Computed values

polar o-phase ZrO₂ (Pca2_1) doped with Sr on 3.12% of cation sites, with 1.56% of the O sites vacant for charge compensation and a further 1.56% vacant uncompensated, fully relaxed, single Zr₃₁SrO₆₂ SQS / DFT-r2SCAN (remark: not checked against measurements) / VRH bulk modulus 194 GPa / GH 97 GPa
surface reaction Hf(HBr)(NH₂)Br₂_ads → Hf(NH₂)Br₂_ads + HBr_ads at the Hf/N-terminated (100) surface of HfN / harmonic transition-state theory on r2SCAN+rVV10//rev-vdW-DF2 (remark: the same calculation in rev-vdW-DF2 missed its lab check on barriers; a structure isn't fully relaxed; a bond is so stretched that an adsorbate may be little more than its pieces; freeing the products takes more than this barrier; the barrier may be far too high, as the path may not begin at the reactant's lowest pose; only an estimate, as no saddle converged; a reactant or product has no intact minimum) / log10 kf(200 °C) in s⁻¹ 4.8 / log10 kf(300 °C) in s⁻¹ 6.1 / log10 kf(400 °C) in s⁻¹ 7.0